Calculated properties

hexagonal La₂O₃ [P3̄m1, No. 164], interstitial Zr diffusion, path: the lowest for long-range travel within one plane, charge +2 by DFT (PBEsol) (remark: a rival form or path lies close; the supercell may bias an open shell's anisotropy; not checked against measurements) -> slope of migration energy vs. tensile biaxial strain in the (001) plane 288 meV/%, lower limit over orientations of the slope of hopping barrier versus tensile strain, uniaxial loading along [100] 13 meV/%, upper limit over orientations of the slope of hopping barrier versus tensile strain, uniaxial loading along [100] 87 meV/%
wurtzite BeO [P6₃mc, No. 186], interstitial Mo diffusion, path: the lowest for long-range travel within one plane, charge +2 by DFT (r2SCAN) (remark: the supercell may bias an open shell's anisotropy; not checked against measurements) -> slope of migration energy vs. tensile biaxial strain in the (001) plane -73 meV/%, lower limit over orientations of the slope of hopping barrier versus tensile strain, uniaxial loading along [100] -80 meV/%, upper limit over orientations of the slope of hopping barrier versus tensile strain, uniaxial loading along [100] 39 meV/%